Computed values

bare RuAl (110) substrate, surface Ru atom (bonded to H, 6 Al and 4 Ru, and to C and Ru of the adsorbate; 0.2 Å above the adsorbate-free surface's top heavy atom) beside intact adsorbed (2,4-dimethylpentadienyl)(ethylcyclopentadienyl)ruthenium, coverage 1.00 per nm² | RPBE ΔSCF on r2SCAN+rVV10 geometries (remark: its lab check passed, but had no case like this; partly dissociated, with a bond stretched by over 18%; its calibration, in a metal, may not carry over) | Ru 3d5/2 core-level binding energy relative to EF (calibrated against one experimental peak) 279.15 eV
SiO2(101) (α-cristobalite, single SiOH: 4.9 nm⁻²), Ru atom (in C5H5O3Ru; bonded to 3 C, and to 2 O of the surface) of the adsorbed product of the step O-Ru(C5H5)* + O3 → O-Ru(C5H5O3)* (earlier: RuCp2 binds at O-H and loses Cp as CpH), coverage 0.61 per nm² | r2SCAN ΔSCF on r2SCAN+rVV10 geometries (remark: its lab check passed, but had no case like this; its calibration, in a metal, may not carry over; the product may have lower forms; about the mean of a spin-split line; less sure for a transition metal in a compound) | Ru 3d5/2 core-level binding energy (CLBE, from the surface's pre-adsorption vacuum level, aligned to one measured peak) 287.03 eV
Ru(0001)-p(2×2)-O (θ = 1/4, hcp sites), surface Ru atom (bonded to O and 9 Ru, and to Si of the adsorbate; 1.1 Å below the adsorbate-free surface's top heavy atom) beside the adsorbed product of the step Si2Cl6 → SiCl3* + SiCl3* (SiCl3 = trichlorosilyl), coverage 0.99 per nm² | r2SCAN ΔSCF on r2SCAN+rVV10 geometries (remark: its lab check passed, but had no case like this; the product may have lower forms) | Ru 3d5/2 core-level binding energy relative to EF (calibrated against one experimental peak) 280.03 eV | Ru 3d5/2 binding energy shift relative to the substrate peak 0.04 eV | ΔBE_initial(Ru 3d5/2) vs. substrate peak -0.04 eV | final-state contribution to the Ru 3d5/2 core-level shift relative to the substrate peak 0.08 eV
W(110) (clean surface), Ru atom (bonded to 8 C, and to W of the surface) of intact adsorbed RuCpEt(CO)2, coverage 0.88 per nm² | r2SCAN ΔSCF on r2SCAN+rVV10 geometries (remark: its lab check passed, but had no case like this; its calibration, in a metal, may not carry over; less sure for a transition metal in a compound) | Ru 3d5/2 core-level binding energy relative to EF (calibrated against one experimental peak) 280.60 eV
Si(100)-(2×1), with one NH2 and one H on each dimer, and every NH2 on the same side of the row, Ru atom (in O2Ru; bonded to 2 O, and to 3 Si of the surface) of reacted RuO4 (split into ORu (on Si) and 3 × O (on Si)), coverage 0.85 per nm² | r2SCAN ΔSCF on r2SCAN+rVV10 geometries (remark: its lab check passed, but had no case like this; its calibration, in a metal, may not carry over; other products may be lower; less sure, as electrons probably drifted into a level that the hole pulls down; less sure for a transition metal in a compound) | Ru 3d5/2 core-level binding energy (CLBE, from the surface's pre-adsorption vacuum level, aligned to one measured peak) 283.68 eV